Simulation summary

RPBE ΔSCF on r²SCAN+rVV10 geometries predicts that a surface Ta atom (bonded to 2 H and 10 Ta, and to Si of the adsorbate; 0.1 Å above the adsorbate-free surface's top heavy atom; one of 2 alike) beside reacted trisilylamine (split into H3NSi3 (on Ta) and 6 × H (on Ta)) on clean Ta(110) surface (0.81 nm⁻² coverage) (remark: its lab check passed, but had no case like this; other products may be lower) has a Ta 4f7/2 binding energy (referenced to the Fermi level, calibrated to one measured line) of 21.92 eV and a Ta 4f7/2 chemical shift referenced to the substrate's own Ta 4f7/2 line of 0.35 eV.
PBEsol ΔSCF on r²SCAN+rVV10 geometries gives a surface Ta atom (bonded to 5 N, and to N of the adsorbate; 0.5 Å below the adsorbate-free surface's top heavy atom; one of 3 alike) beside intact adsorbed ZrCp(NMe2)3 on structurally distorted (100)-oriented cubic TaN with a bare surface (0.65 nm⁻² coverage) (remark: its lab check passed, but had no case like this; the thin slab distorts; the surface is metastable, as it has a lower form; the slab is probably too thin, so it may be 0.4 eV off; its calibration, in a metal, may not carry over) a Ta 4f7/2 binding energy (referenced to the Fermi level, calibrated to one measured line) of 23.75 eV.